First-principles data

| crystal | system | functional | remark | C_Q(¹¹⁵In) [MHz] |
|---|---|---|---|---|
| low-density a-InGaZnO4 model with ρ = 4.75 g·cm⁻³ | In atom (bonded to 4 O; to 5 O without the defect; 2.40 Å from the defect) at an O vacancy (charge +2; the missing O was bonded to 2 In and 1 Ga; nearest metals Ga at 2.0 Å, In at 2.4 Å, Zn at 2.8 Å, Ga at 2.8 Å and In at 2.8 Å) | HSE06 on r2SCAN geometries | such values missed their lab check, which had only other elements; a learned potential made the glass; includes a lasting rearrangement of the glass | -275 |